{"formula": "amorphous InGaZnO4 generated with a cooling rate of 270 K/ps", "case": "In atom (bonded to 5 O; to 6 O without the defect; 2.41 Å from the defect) at an O vacancy holding one H (charge +1; as H on metal; the missing O was bonded to 1 In and 3 Zn; nearest metals Zn at 1.9 Å, Zn at 1.9 Å, Zn at 2.3 Å, In at 2.4 Å and Ga at 3.6 Å)", "xc": "r2SCAN", "remark": "not checked against measurements; a learned potential made the glass; without the cell's charged background, about 0.2 eV higher per unit of positive charge; with the core hole its sign may differ", "initial-state In 1s core-level binding energy shift relative to the In average in the defect-free film [eV]": 0.57, "initial-state indium 1s core-electron binding energy minus that of the same atom without the defect [eV]": 0.47}